First-principles data

With r2SCAN+rVV10, we obtain for the (011) surface of BaTi5O11 in P21/c an ionization energy of 7.4 eV.
With DFT-HSE06, we obtain for Mg3Hg2Te5 in I-4m2 a complexity factor of the holes in HSE06 of 0.9, a hole mass in HSE06, in the lightest direction of 0.50 mₑ, a hole mass in HSE06, in the heaviest direction of 3.49 mₑ, a least vertical distance from the holes' band to the next, near its edge, in HSE06 of 0.08 eV, an assured complexity factor of the holes in HSE06 of 0.9 and an assured density-of-states mass of the holes in HSE06 of 0.67 mₑ.
With DD-r2SCANH with spin-orbit coupling, we obtain for Lu6WO12 in R-3, no. 148 an excess of the least direct gap over the band gap by DD-r2SCANH of 0.08 eV.
With HSEsol, we obtain for ScAsO3 in R3m a net moment of 0.0 μB/atom.
Calculations on InO in I4/mmm, no. 139 with DFT-r2SCAN yield an electronic permittivity by r2SCAN of 5.25.
Calculations on the La2Rh3Ga(20-25) surface in R-3m, no. 166 with DFT-r2SCAN (remark: perhaps lowered by a distortion) yield a surface energy of 1.2 J/m2.
Calculations on Ba4Ti6Si4O25 in C2/m with r2SCAN+U yield a largest atomic moment of 1.04 μB, a magnetisation of 0.05 T, a size of the spin polarisation at Fermi level of 100 % and a lead of parallel spins over the best other order of 12 meV per magnetic atom.
Calculations on Cd31TiSe32 in Pm-3m, no. 221 with DFT-r2SCAN yield a largest atomic moment of 0.88 μB, a magnetisation of 0.00 T, a size of the spin polarisation at Fermi level of 0.00 % and a lead of parallel spins over the best other order of -10 meV per magnetic atom.
Calculations on the Nb2Co3Ge(10-11) surface in P63/mmc, no. 194 (spin-paired calculation) with DFT-PBEsol yield a surface energy of 2.7 J/m2.
Calculations on Ta5Te2 in I4/mmm with r2SCAN+rVV10 yield a barrier to sliding of 3.41 meV/Å² and a barrier to sliding, at the harder gap if there are two of 3.41 meV/Å².
With DFT-r2SCAN, we obtain for monazite TbPO4 (remark: 4f moments left out) a net moment of 0.0 μB/atom.
With DFT-r2SCAN, we obtain for the KNaMg3O4(100) surface in Cm, no. 8 a surface energy of 0.8 J/m2.
With r2SCAN+U, scaled to measurement, we obtain for LiBa3Zn4ScSi4TeO20 in C2, no. 5 an energy of Mn²⁺'s emission from r2SCAN+U of 2.15 eV.
With DFT-r2SCAN, we obtain for La2MgTiO6 in P21/c an energy of formation of -3.6 eV/atom.
Calculations on YHf3BN3 in Pm-3m, no. 221 with DFT-r2SCAN yield a volume of 13 Å³/atom.
With DFT-r2SCAN, we obtain for Sm2CoGa8 in P4/mmm, no. 123 an energy of formation of -0.5 eV/atom.
With RPBE, we obtain for CoZn13 in C2/m, no. 12 (remark: +1.17 eV and +1.49 eV on other faces) an adsorption energy of O less that of CO by RPBE of 0.32 eV.
With DFT-r2SCAN, we obtain for the Ho6NiBi2(11-21) surface in P-62m, no. 189 a surface energy of 1.0 J/m2.
Calculations on Sc5O2 in R-3m, no. 166 with DFT-r2SCAN yield a volume of 17 Å³/atom.
Calculations on the Sc4O(102) surface in P2/m, no. 10 with RPBE yield an adsorption energy of H by RPBE of -1.08 eV.
With DFT-r2SCAN, we obtain for the (211) surface of Ta4Os in I4/m a work function of 3.8 eV.
With an optimally tuned hybrid (PBE-based), we obtain for Li2TaNbO6 in R3 a tuned share of exact exchange at short range of 24.9 % and a spread of the Wannier function that it's tuned on of 1.08 Å².
With r2SCANh, we obtain for MnSn15O32 in Fmmm, no. 69 (remark: the magnetic order is undecided) a net moment of 0.1 μB/atom.
With r2SCAN+rVV10, we obtain for the orthorhombic perovskite CaHfO3(010) surface (remark: from the mean of two faces 1.5 eV apart; about 1.2 eV more on a face of like energy) a semilocal electron affinity of 0.63 eV and a semilocal ionisation energy of 5.67 eV.
With DFT-PBEsol, we obtain for a dilute Mn dopant in Hf6Al2N in Fm-3m, no. 225 a heat of solution of Mn of 0.52 eV, a heat of solution of Mn at saturation of 0.87 eV and a change of volume by one atom of Mn of -1.9 Å³.
With DFT-r2SCAN, we obtain for KAgZrS3 in Cmcm, no. 63 a computed least direct gap of 1.13 eV.
Calculations on HgCdTeSe in R3m, no. 160 with DFT-HSE06 yield a computed band gap of 0.4 eV.
With DFT-HSE06, we obtain for Ra3Bi2O8 in R-3m, no. 166 a computed band gap of 2.7 eV.
Calculations on CeCuAsN in P4/nmm, no. 129 with DFT-r2SCAN yield a net moment of 0.0 μB/atom.
With DFT-r2SCAN, we obtain for the HfZr2Bi3(001) surface in Cmcm, no. 63 an adsorption energy of H by r2SCAN of -0.829 eV.
With r2SCAN+rVV10, we obtain for Rb2Hg3Se4 in Ibam, no. 72 a shear modulus of 9 GPa and a Young's modulus of 23 GPa.
Calculations on NiPt2Zn in Cmmm with DFT-r2SCAN yield a density of 15.70 g/cm³, an energy above competing phases of 6 meV/atom, a cohesive energy of 4.75 eV/atom and a states at Fermi level of 0.56 per eV per atom.